Within PBEsol, Ti impurity at the fcc-Cu Σ13(431)[$\bar{1}$11] STGB (one solute atom per 0.98 nm²) (remark: only its sign in r2SCAN was checked against measurements) is found to have a Rice-Wang change in the work of separation per solute atom (negative if embrittling) (solute left where the cleavage finds it) of 0.79 eV.
Cu segregated at the Σ3 (111)[1$\bar{1}$0] symmetric tilt grain boundary in fcc Al (one solute atom per 0.83 nm²) was studied in r²SCAN (remark: only its sign was checked against measurements), where its Rice-Wang change in the work of separation per solute atom (negative if embrittling) (solute left where the cleavage finds it) equals 0.13 eV and its change in the work of separation per area (solute left where the cleavage finds it) equals 0.03 J/m².
Within RPBE, Mo substituting for Ti at the (011) twin boundary in C54 TiSi2 (one solute atom per 1.13 nm², with a the shortest axis and c the longest) (remark: not checked against measurements) is found to have a Rice-Wang change in the work of separation per solute atom (negative if embrittling) (solute at its most stable site on either fracture surface) of -0.09 eV.
Within PBEsol, Si solute atom at the [001] symmetric tilt Σ5 (210) grain boundary in face-centred cubic Ir (one solute atom per 0.83 nm²) (remark: only its sign in r2SCAN was checked against measurements; the fracture surfaces are metastable) is found to have a Rice-Wang change in the work of separation per solute atom (negative if embrittling) (solute at its most stable site on either fracture surface) of -1.08 eV.
C at the Cu/TaN coincidence phase boundary, (111) plane of Cu against the N-terminated (0001) plane of WC-type TaN (one solute atom per 0.66 nm², matched at 4:3 surface cells, rotated by 30°, TaN strained by -0.6% and -0.6%) was studied in r²SCAN (remark: this method missed its lab check; an idealized interface, with no sites tried inside the TaN; the fracture surfaces are metastable), where its Rice-Wang change in the work of separation per solute atom (negative if embrittling) (solute on the TaN fracture surface) equals -1.07 eV and its change in the work of separation per area (solute on the TaN fracture surface) equals -0.26 J/m².
Ta at the (10-11)[1-210] symmetric tilt grain boundary in hcp Ru (one solute atom per 0.66 nm²) was studied in RPBE (remark: only its sign in r2SCAN was checked against measurements), where its Rice-Wang change in the work of separation per solute atom (negative if embrittling) (solute left where the cleavage finds it) equals 0.37 eV.
Within RPBE, interstitial O at the Σ5 (310)[001] symmetric tilt grain boundary in CsCl-type NiAl (one solute atom per 0.78 nm²) (remark: not checked against measurements) is found to have a Rice-Wang change in the work of separation per solute atom (negative if embrittling) (solute at its most stable site on either fracture surface) of -1.43 eV.
Within r²SCAN, nitrogen at the coincidence-lattice interface between the (110) face of Mo and the (001) face of TiN (one solute atom per 0.84 nm², matched at 12:10 surface cells, rotated by 26.2°, TiN strained by -1.9% and -4.1%) (remark: this method missed its lab check; an idealized interface, with no sites tried inside the TiN; the fracture surfaces are metastable) is found to have a Rice-Wang change in the work of separation per solute atom (negative if embrittling) (solute on the TiN fracture surface) of 2.96 eV and a change in the work of separation per area (solute on the TiN fracture surface) of 0.56 J/m².
Within RPBE, Cl segregant at the Σ3 (112)[1$\bar{1}$0] STGB in bcc Mo (one solute atom per 0.73 nm²) (remark: only its sign in r2SCAN was checked against measurements) is found to have a Rice-Wang change in the work of separation per solute atom (negative if embrittling) (solute left where the cleavage finds it) of -4.71 eV.
Within RPBE, Cl-for-Al substitution at the (101)[010] symmetric tilt grain boundary in the θ phase CuAl$_2$ (one solute atom per 0.92 nm²) (remark: not checked against measurements; a lower structure of the clean boundary exists) is found to have a Rice-Wang change in the work of separation per solute atom (negative if embrittling) (solute left where the cleavage finds it) of -1.31 eV.
Within PBEsol, interstitial F at the metastable form of the coincidence interface of C54 TiSi2(001) with N-terminated wurtzite AlN(000-1) (one solute atom per 0.79 nm², matched at 4:9 surface cells, rotated by 0.1°, AlN strained by 2.5% and 1.9%, with a the shortest axis and c the longest) (remark: the same calculation in r2SCAN missed its lab check; an idealized interface, with no sites tried inside the AlN; the clean interface may be only metastable; a lower, rearranged form on a fracture surface isn't counted; the conductor would break within itself first) is found to have a Rice-Wang change in the work of separation per solute atom (negative if embrittling) (solute on the TiSi2 fracture surface) of -0.95 eV.
Within r²SCAN, interfacial H in the Ir(111)/N-TiN(111) coincidence interface (N-terminated TiN) (one solute atom per 1.02 nm², matched at 16:13 surface cells, rotated by 13.9°, TiN strained by 0.8% and 0.8%) (remark: this method missed its lab check; an idealized interface, with no sites tried inside the TiN) is found to have a Rice-Wang change in the work of separation per solute atom (negative if embrittling) (solute on the Ir fracture surface) of -0.70 eV and a change in the work of separation per area (solute on the Ir fracture surface) of -0.11 J/m².
Si at the Rh/TaN coincidence phase boundary, (111) plane of Rh against the Ta-terminated (0001) plane of WC-type TaN (one solute atom per 1.00 nm², matched at 16:13 surface cells, rotated by 13.9°, TaN strained by 1.5% and 1.5%) was studied in r²SCAN (remark: this method missed its lab check; an idealized interface, with no sites tried inside the TaN; the host has moments that may be an artifact; the conductor would break within itself first), where its Rice-Wang change in the work of separation per solute atom (negative if embrittling) (solute on the TaN fracture surface) equals 0.55 eV and its change in the work of separation per area (solute on the TaN fracture surface) equals 0.09 J/m².
Within PBEsol, Al-site S at the commensurate IrAl(110)/TaN(0001) heterointerface, with TaN in the WC structure type and Ta-terminated (one solute atom per 1.14 nm², matched at 9:16 surface cells, rotated by 5.9°, TaN strained by -0.4% and -4.2%) (remark: the same calculation in r2SCAN missed its lab check; an idealized interface, with no sites tried inside the TaN; the conductor would break within itself first) is found to have a Rice-Wang change in the work of separation per solute atom (negative if embrittling) (solute on the IrAl fracture surface) of -0.91 eV.
S in place of Mo at the MoSi$_2$(110) (tetragonal) / TaN(0001) (WC-type, Ta-terminated) coincidence interface (one solute atom per 0.71 nm², matched at 4:9 surface cells, rotated by 0.1°, TaN strained by 2.8% and 2.5%) was studied in r²SCAN (remark: this method missed its lab check; an idealized interface, with no sites tried inside the TaN; the host has moments that may be an artifact; the conductor would break within itself first), where its Rice-Wang change in the work of separation per solute atom (negative if embrittling) (solute on the MoSi2 fracture surface) equals -3.01 eV and its change in the work of separation per area (solute on the MoSi2 fracture surface) equals -0.68 J/m².
Within r²SCAN, substitution of Si by As at the coincidence interface formed by the Si-terminated (111) surface of CoSi$_2$ and the (0001) surface of Ru (one solute atom per 0.86 nm², matched at 7:13 surface cells, rotated by 5.2°, Ru strained by 2% and 2%) (remark: this method missed its lab check; an idealized interface, with no sites tried inside the Ru; the conductor would break within itself first) is found to have a Rice-Wang change in the work of separation per solute atom (negative if embrittling) (solute on the Ru fracture surface) of -1.25 eV and a change in the work of separation per area (solute on the Ru fracture surface) of -0.23 J/m².
Mg at the coincidence interface of Mo(110) with β-Si3N4(0001) (one solute atom per 1.05 nm², matched at 15:2 surface cells, rotated by 19.5°, Si3N4 strained by 3.6% and 1.5%) was studied in RPBE (remark: the same calculation in r2SCAN missed its lab check; an idealized interface, with no sites tried inside the Si3N4; the fracture surfaces are metastable; includes a transfer of charge that parted faces wouldn't have), where its Rice-Wang change in the work of separation per solute atom (negative if embrittling) (solute on the Si3N4 fracture surface) equals -1.41 eV.
Cl substituting for Co at the coincidence interface of Si-terminated CoSi2(111) with bcc Ta(110) (one solute atom per 1.22 nm², matched at 5:8 surface cells, rotated by 24.7°, Ta strained by 0.5% and -1.5%) was studied in RPBE (remark: the same calculation in r2SCAN missed its lab check; an idealized interface, with no sites tried inside the Ta; the conductor would break within itself first), where its Rice-Wang change in the work of separation per solute atom (negative if embrittling) (solute on the Ta fracture surface) equals -4.09 eV.
Within RPBE, substitutional S on the Ni sublattice at the Σ5 (310)/[001] STGB in fluorite NiSi$_2$ (one solute atom per 0.92 nm²) (remark: not checked against measurements; the fracture surfaces are metastable; the cut leaves faces that lie above the crystal's plain ones) is found to have a Rice-Wang change in the work of separation per solute atom (negative if embrittling) (solute left where the cleavage finds it) of 0.41 eV.
Within RPBE, S substituting for Al at the coincidence interface of Al-terminated θ-CuAl2(001) with Ti(0001) (one solute atom per 1.08 nm², matched at 3:15 surface cells, rotated by 15°, Ti strained by 0.1% and -3.6%) (remark: the same calculation in r2SCAN missed its lab check; an idealized interface, with no sites tried inside the Ti; the partner has distorted; a lower, rearranged form isn't counted; the interface was relaxed in a higher electronic state; the conductor would break within itself first) is found to have a Rice-Wang change in the work of separation per solute atom (negative if embrittling) (solute on the CuAl2 fracture surface) of -0.23 eV.
P replacing Mo at the coincidence heterointerface of the tetragonal polymorph of MoSi$_2$, (110) face, and the Ti-terminated (111) face of TiN (one solute atom per 0.71 nm², matched at 4:9 surface cells, rotated by 0.1°, TiN strained by 0.9% and 0.6%) was studied in r²SCAN (remark: this method missed its lab check; an idealized interface, with no sites tried inside the TiN; the conductor would break within itself first), where its Rice-Wang change in the work of separation per solute atom (negative if embrittling) (solute on the MoSi2 fracture surface) equals -0.50 eV and its change in the work of separation per area (solute on the MoSi2 fracture surface) equals -0.11 J/m².
N at the coincidence interface of Ir(111) with N-terminated wurtzite AlN(000-1) (one solute atom per 0.77 nm², matched at 4:3 surface cells, rotated by 30°, AlN strained by 1% and 1%) was studied in PBEsol (remark: the same calculation in r2SCAN missed its lab check; an idealized interface, with no sites tried inside the AlN; includes a transfer of charge that parted faces wouldn't have), where its Rice-Wang change in the work of separation per solute atom (negative if embrittling) (solute on the AlN fracture surface) equals -1.62 eV.
Within r²SCAN, Rh (fcc) sigma-7 (321)[$\bar{1}$11] symmetric tilt grain boundary with Cu solute (one solute atom per 0.81 nm²) (remark: only its sign was checked against measurements; the host has moments that may be an artifact) is found to have a Rice-Wang change in the work of separation per solute atom (negative if embrittling) (solute at its most stable site on either fracture surface) of -0.54 eV and a change in the work of separation per area (solute at its most stable site on either fracture surface) of -0.11 J/m².
Within RPBE, IrAl (CsCl prototype), Σ5 (310)[001] symmetric tilt GB, W on Al site (one solute atom per 0.85 nm²) (remark: not checked against measurements) is found to have a Rice-Wang change in the work of separation per solute atom (negative if embrittling) (solute at its most stable site on either fracture surface) of 0.08 eV.